compound & symmetry & case & theory & shear modulus [GPa] & E [GPa] \\
\hline
YCu2As2 & P-3m1 & spin-paired calculation & r²SCAN+rVV10 & 25.9 & 71.5 \\
Cs5Cd3F11 & P4/mmm & - & r²SCAN+rVV10 & 19 & 51 \\
CuAlTe2 & P-4m2 & - & r²SCAN+rVV10 & 27 & 70 \\
Ti2TaC2Bi & P63/mmc & - & DFT-r2SCAN & 79 & 203 \\
Cd2TeSe & R3m & - & DFT-r2SCAN & 15 & 39 \\
CuCrO4 (copper chromate) & C2/c & - & r²SCAN+U+rVV10 & 40 & 98 \\
Ba24AgIn16P31 & P1 & - & DFT-r2SCAN & 21 & 54 \\
LaMo6Te8 & R-3 & - & DFT-r2SCAN & 25 & 66 \\
K2SiAs2 & Ibam & - & r²SCAN+rVV10 & 12 & 31 \\
Li3Pr2(BO3)3 & P21/c & - & DFT-r2SCAN & 44 & 115 \\
Sr2FeTiO6 & I4/m & - & DFT-r2SCAN & 93 & 234 \\
Li3Cd28VSe32 & P-43m & - & r²SCAN+rVV10 & 13 & 35 \\